- In2Al3As5 (space group Cm, monoclinic), (010) slab, film 6.2 angstroms in thickness: r2SCAN+rVV10 VBM depth below vacuum 5.45 eV
- MgCdO2 (space group Pmmn, orthorhombic), (001) slab, film 12.8 angstroms in thickness: PBEsol VBM depth below vacuum 5.01 eV
- V2MoO6 (space group P42/mnm, tetragonal), (100) slab, film 4.7 angstroms in thickness: r2SCAN+rVV10 VBM depth below vacuum 5.47 eV
- RbLiPbCl6 (space group P312), (11-20) surface, 13.2 Å film: HSE06 VBM depth below vacuum 7.42 eV
- TeSe5 (space group C2, monoclinic), (100) slab, film 21.1 angstroms in thickness: rev-vdW-DF2 VBM depth below vacuum 5.64 eV
- CdSbO2Cl (space group P21/m, monoclinic), (010) slab, film 8.0 angstroms in thickness: r2SCAN VBM depth below vacuum 6.19 eV
- CrPO5 (space group P4/n, tetragonal), nanosheet, layer count 1: optPBE-vdW VBM depth below vacuum 7.38 eV
- CsTlZn2Sb2 (space group P-3m1, trigonal), (11-20) slab, film 9.0 angstroms in thickness: LDA VBM depth below vacuum 3.71 eV
- TlHfS2Cl (space group P21/m, monoclinic), (100) slab, film 16.0 angstroms in thickness: HSE06 VBM depth below vacuum 6.25 eV
- orthorhombic AgInSe2, (100) slab, film 11.0 angstroms in thickness: PBEsol VBM depth below vacuum 5.57 eV
- Al2NP (space group Pmc21), (110) surface, 12.0 Å film: r2SCAN+D3(BJ)-ATM VBM depth below vacuum 5.46 eV
- Cs2AgNbS4 (space group Fddd, orthorhombic), (010) slab, film 7.0 angstroms in thickness: r2SCAN VBM depth below vacuum 4.76 eV
- CsRbTlSb (space group Imm2, orthorhombic), (100) slab, film 9.2 angstroms in thickness: HISS VBM depth below vacuum 2.44 eV
- Al5P4As (space group Cm, monoclinic), (010) slab, film 5.8 angstroms in thickness: PBEsol VBM depth below vacuum 5.55 eV
- Cd3S2Te (space group Imm2, orthorhombic), (010) slab, film 6.4 angstroms in thickness: r2SCAN VBM depth below vacuum 5.37 eV
- PbO (space group P63mc, hexagonal), nanosheet, layer count 1: LDA VBM depth below vacuum 4.89 eV
- NaCN4H3O (space group Pmma, orthorhombic), nanosheet, layer count 1: PBEsol+D3(BJ) VBM depth below vacuum 6.46 eV
- CuIrS2, (11-20)-oriented film, slab thickness of about 14 Å, indexed in the ordered cell, Ir atoms nearest the surface replaced with Rh: HSE12 VBM depth below vacuum 6.04 eV
- BaSn2Te3 (space group P-1, triclinic), (010) slab, film 14.0 angstroms in thickness: r2SCAN VBM depth below vacuum 5.45 eV
- W3MoS4Te4 (space group Cm, monoclinic), nanosheet, N = 2 layers: r2SCAN+rVV10 VBM depth below vacuum 5.20 eV
- TiIrGe (space group Pnma, orthorhombic), (010) slab, film 7.9 angstroms in thickness: LDA VBM depth below vacuum 4.47 eV
- TlHBr2 (space group I4/mcm, tetragonal), (100) slab, film 14.7 angstroms in thickness: r2SCAN VBM depth below vacuum 6.28 eV
- Cs2ThI6, (111) film, about 14 Å thick (on the ordered crystal's own axes): TASK VBM depth below vacuum 6.25 eV
- PbZnSe2 (space group P63mc, hexagonal), nanosheet, layer count 1: r2SCAN+rVV10 (remark: doubtful) VBM depth below vacuum 3.32 eV
- Sc3GeN (space group P4/mbm, tetragonal), (101) slab, film 3.5 angstroms in thickness: PBEsol VBM depth below vacuum 2.82 eV
- ferropseudobrookite (FeTi2O5), (001) slab, film 10.0 angstroms in thickness: HLE16 VBM depth below vacuum 5.88 eV
- InGaS2 (space group C2/c, monoclinic), (100) slab, film 11.7 angstroms in thickness: HSE06 VBM depth below vacuum 5.26 eV
- Mg2Zn3STe4 (space group R3m, rhombohedral), (11-20) slab, film 6.4 angstroms in thickness: MS0 VBM depth below vacuum 5.47 eV
- Ca2MoO5 (space group C2), (100) surface, 4.3 Å film: HSE06 VBM depth below vacuum 5.68 eV
- CdZnS2 (space group Pna21), (010) surface, 11.9 Å film: PBEsol VBM depth below vacuum 6.10 eV
- FrLiPo (space group P4/nmm, tetragonal), (100) slab, film 12.9 angstroms in thickness: r2SCAN VBM depth below vacuum 3.83 eV
- CsNaTe (space group P4/nmm), (100) surface, 5.2 Å film: r2SCAN+D4 VBM depth below vacuum 3.06 eV